DFT results

* tetragonal MoCuAl₄ [P4/mmm], (1 0 1) facet, thickness t = 10.1 Å: r²SCAN E_vac − EF 4.41 eV
* BaCa3Pd [I4mm], (100) surface, 5.7 Å film: r²SCAN surface energy 0.44 J/m²
* tetragonal Co₄Pt₃Pd₂Ni [P4/mmm], (1 1 0) facet, thickness t = 7.5 Å: GGA-PBEsol net magnetic moment μ 1.03 μ_B/atom
* Pd2Ni3GeSi3 [Amm2]: r²SCAN N(E) within ~0.4 eV of EF 0.347 states/eV per atom
* tetragonal HfZrAg₂ [P4mm], Nb_Zr defect, with 25% niobium: GGA-PBEsol N(E) within ~0.4 eV of EF 0.537 states/eV per atom
* orthorhombic MgCoF₄ [Cmmm], O_F defect (next to 1 Co and 2 Mg), doped with 12.5% oxygen and biaxially strained by +1% in the (001) plane (tetragonal {001}): HLE16 (remark: doubtful) theoretical widest DOS gap near the Fermi level EF 0.755 eV
* monoclinic AcCN₂F [P2₁/m], (0 1 0) facet, thickness t = 12.3 Å: GGA-PBEsol E_vac − E_CBM 1.16 eV
* monoclinic Lu₂TaNbO₈ [P2], V_O⁰ defect (site 4 of 4), supercell size: 24 atoms, reference: pure elements: r2SCAN+D3(BJ) (remark: doubtful: it includes the strain energy of another functional's geometry) energy of formation 6.73 eV